Within time-dependent LDA, Cs2IrOCl5 (I4mm) is found to have a TDDFT principal electron energy-loss peak position of 22.6 eV.

CaPdSn2 intermetallic (Cmcm) was studied in r²SCAN, where its bulk modulus B0 equals 65 GPa.